Simulation summary

Zr₆RhPd in R-3, rhombohedral by r²SCAN -> unscreened plasma energy of free electrons 3.27 eV, lowest plasmon 15.61 eV, plasmonic quality −ε1/ε2 at 633 nm 0.30, sunlight absorbed by an opaque piece 34 %, daylight through a 10 nm film 17 %, width of hyperbolic range 0.00 eV
KIn₅Cl₆ in C2/m, monoclinic by r2SCAN+rVV10 -> electrons per atom (filled shells, K 3p) 6.0, band centre from the valence band top (filled shells, K 3p) -13.22 eV, electrons per atom (filled shells, In 5s) 1.8, band centre from the valence band top (filled shells, In 5s) -3.05 eV, electrons per atom (filled shells, In 5p) 0.9, electrons per atom (filled shells, Cl 3p) 5.5
Ba2SmCu3O6 in P4/mmm by r2SCAN+U -> electrons per atom (filled shells, Ba 5p) 5.9, band centre from the valence band top (filled shells, Ba 5p) -11.42 eV, electrons per atom (filled shells, Sm 5d) 1.3, band centre from the valence band top (filled shells, Sm 5d) -3.55 eV, electrons per atom (filled shells, Cu 3d) 9.4, band centre from the valence band top (filled shells, Cu 3d) -3.49 eV
RhSnBi in F-43m, cubic by r²SCAN -> unscreened plasma energy of free electrons 5.45 eV, lowest plasmon 15.30 eV, plasmonic quality −ε1/ε2 at 633 nm 0.21, sunlight absorbed by an opaque piece 41 %, daylight through a 10 nm film 27 %, mean interband ε2 from 800 to 2500 nm 26
CsPuRuO6 in P-1 by r²SCAN -> net magnetic moment 0.00 μB/atom
Tl₂HfW₃O₁₂ in R-3m, rhombohedral by r²SCAN -> field gradient Vzz (Tl) 1.27 ×10²¹ V/m², field gradient's asymmetry (Tl) 0.00, field gradient Vzz (Hf) -3.11 ×10²¹ V/m², field gradient's asymmetry (Hf) 0.00, quadrupole coupling size (Hf) 254 MHz, highest NQR line (Hf) 54.4 MHz
Y5SbSe4 in Immm, 121Sb Mössbauer spectrum by r2SCAN+rVV10 -> isomer shift against InSb (Sb) 1.72 mm/s, quadrupole coupling (Sb) 1.03 mm/s, field gradient Vzz (Sb) -2.34 ×10²¹ V/m², field gradient's asymmetry (Sb) 0.91
La₂RuPt₃Si₄ in P-4m2, tetragonal by r²SCAN -> nearest neighbours (Pt–Si) 2.45 Å, nearest neighbours (Ru–Si) 2.46 Å, nearest neighbours (La–Pt) 3.23 Å
MnMoTeO6 in P21212 by HSE06 -> calculated least direct gap 3.34 eV, calculated band gap with spin-orbit coupling 3.23 eV
C₁₆H₁₂BrN₃S in P-1, triclinic by HSE06 -> calculated band gap 1.60 eV
Sc₃ZrC₂Se₂ in P3m1, trigonal by r²SCAN -> band centre from the Fermi level (filled shells, Se 4p) -4.12 eV
NiTi4O4(PO4)4 in P21/c by HSE06 -> sizes of the largest moments within atomic spheres (Ni) 1.78 μB, sizes of the largest moments within atomic spheres (O) 0.82 μB